Simulation summary

ωB97M-V/C-PCM//B3LYP-D4 gives H₃O⁺-assisted hydrolysis of In(OH)F(H₂O)–OIn(OH)₂(H₂O) (a cluster mimicking In₂O₃) at the In–O bond in water (with 3 extra water molecules treated explicitly, 1 mol L⁻¹ etchant, via hydrolysis) (remark: this method missed its lab check; the change with temperature is unreliable; the metal has fewer neighbors than in many solids, so may react far more easily than its film; the metal may hold too few waters; ωB97M-V's barriers on metals are below measured ones; forms with a further bridge, which can be much lower, were left out) a log10 of the Eyring rate constant per bond (s⁻¹) at 80 °C and 1 M etchant of 2.1 and a log10 of the Eyring rate constant per bond (s⁻¹) at 160 °C and 1 M etchant of 3.9.
LC-ωPBE-D3(BJ)/SMD//B3LYP-D4 predicts that the wet chemical oxidation of the Si-Si bond of Si(SiH₃)₂(OH)-SiH₃ (Si cluster model) with aqueous Cl₂ (etchant conc. 1 M, single-step oxidation, 3 added explicit H₂O) (remark: this method missed its lab check; the change with temperature is unreliable) has a log10 of the Eyring rate constant per bond (s⁻¹) at 80 °C and 1 M etchant of -1.2.
ωB97M-V/C-PCM//B3LYP-D4 predicts that the cleavage of the Si–N bond of the silicon nitride cluster model Si(NHSiH₃)₂(OH)-NHSiH₃ by NH₃ in aqueous solution (3 additional explicit water molecules, 1 M etchant, associative mechanism) (remark: this method missed its lab check; the change with temperature is unreliable; ωB97M-V's Si-N barriers are far below those from measured etch rates) has a log10 of the Eyring rate constant per bond (s⁻¹) at 80 °C and 1 M etchant of -4.1.
DLPNO-CCSD(T)/CBS//B3LYP-D4 plus ωB97M-V/SMD solvation gives the aqueous cleavage of the Si-N bond of Si(OH)2-NH in the ring Si(OH)2NH(SiH2NH) (a cluster model of silicon nitride) by HF2⁻ (3 further explicit waters, etchant at 1 mol/L, associative path) (remark: this method missed its lab check; the change with temperature is unreliable; ωB97M-V's Si-N barriers are far below those from measured etch rates) a log10 of the Eyring rate constant per bond (s⁻¹) at 80 °C and 1 M etchant of 4.2.
r2SCAN-D4/SMD//B3LYP-D4 predicts that the cleavage of the Si–F bond in Si(OH)₃-F by aqueous H₃PO₄ (3 additional explicit water molecules, 1 M etchant, associative mechanism) (remark: this method missed its lab check; the change with temperature is unreliable) has a log10 of the Eyring rate constant per bond (s⁻¹) at 80 °C and 1 M etchant of 2.5 and a log10 of the Eyring rate constant per bond (s⁻¹) at 160 °C and 1 M etchant of 2.3.
r2SCAN-D4/SMD//B3LYP-D4 gives the aqueous etch step in which the Si-O bond of the Ti-silicate cluster Si(OH)₃-OTi(OH)₃ is acid-hydrolyzed with H₃O⁺ (3 additional explicit water molecules, 1 M etchant, associative mechanism) (remark: this method missed its lab check; the change with temperature is unreliable; the metal has fewer neighbors than in many solids, so may react far more easily than its film; the metal may hold too few waters; forms with a further bridge, which can be much lower, were left out) a log10 of the Eyring rate constant per bond (s⁻¹) at 80 °C and 1 M etchant of 1.3 and a log10 of the Eyring rate constant per bond (s⁻¹) at 160 °C and 1 M etchant of 1.2.
PBE0-D3(BJ)/SMD//B3LYP-D4 predicts that the cleavage of the Si–N bond of the silicon nitride cluster model Si(NH₂)₂F-NHSiH₃ by HF in aqueous solution (4 additional explicit water molecules, 1 M etchant, associative mechanism) (remark: this method missed its lab check; the change with temperature is unreliable; probably overstates the barrier, as another protonated group would leave first; ωB97M-V's Si-N barriers are far below those from measured etch rates) has a log10 of the Eyring rate constant per bond (s⁻¹) at 80 °C and 1 M etchant of 4.1.
r2SCAN-D4/SMD//B3LYP-D4 gives the reaction of Y(OH)₂(H₂O)–OY(OH)₂(H₂O) (model compound for Y₂O₃) with HF and the H₃O⁺ ion that cleaves the Y–O linkage in water (3 additional explicit water molecules, 1 M preassociated etchant, incoming ligand binds to the metal first) (remark: this method missed its lab check; the change with temperature is unreliable; rough, as its top isn't a saddle; the metal has fewer neighbors than in many solids, so may react far more easily than its film; the metal may hold too few waters; ωB97M-V's barriers on metals are below measured ones; forms with a further bridge, which can be much lower, were left out) a lg(k/s⁻¹) per bond from Eyring theory at 80 °C and c(preassociated etchant) = 1 mol/L of 7.9.
PBE0-D3(BJ)/SMD//B3LYP-D4 gives B-O bond cleavage in [BF₃-OH]⁻ by HF in aqueous solution (with 3 extra water molecules treated explicitly, 1 mol L⁻¹ etchant, direct pathway involving no adduct) (remark: this method missed its lab check; the change with temperature is unreliable) a log10 of the Eyring rate constant per bond (s⁻¹) at 80 °C and 1 M etchant of -5.3.
PBE0-D3(BJ)/SMD//B3LYP-D4 predicts that HCl-mediated Si–Ge bond scission in the SiGe model cluster SiH₂(GeH₃)-GeH₃ in water (3 more waters included explicitly, 1 mol dm⁻³ etchant with its components already associated, proceeds directly with no adduct) (remark: this method missed its lab check; the change with temperature is unreliable; rough, as its top isn't a saddle; ωB97M-V's barriers for Ge and SiGe are far above those from measured etch rates) has a lg(k/s⁻¹) per bond from Eyring theory at 80 °C and c(preassociated etchant) = 1 mol/L of -5.6.
ωB97M-V/C-PCM//B3LYP-D4 predicts that HF-mediated Ga–As bond scission in the GaAs model cluster Ga(OH)₂(H₂O)-AsH₂ in water (3 additional explicit water molecules, 1 M etchant, pathway in which the metal first binds the incoming group) (remark: this method missed its lab check; the change with temperature is unreliable; the metal has fewer neighbors than in many solids, so may react far more easily than its film; the metal may hold too few waters; ωB97M-V's barriers on metals are below measured ones) has a log10 of the Eyring rate constant per bond (s⁻¹) at 80 °C and 1 M etchant of -1.2.
PBE0-D3(BJ)/SMD//B3LYP-D4 predicts that the oxidation of the Ge–Sn bond in the GeSn cluster model GeH₃-SnH₃ by HO₂⁻ in water (etchant conc. 1 M, single-step oxidation, 3 added explicit H₂O) (remark: this method missed its lab check; the change with temperature is unreliable) has a log10 of the Eyring rate constant per bond (s⁻¹) at 80 °C and 1 M etchant of -2.8.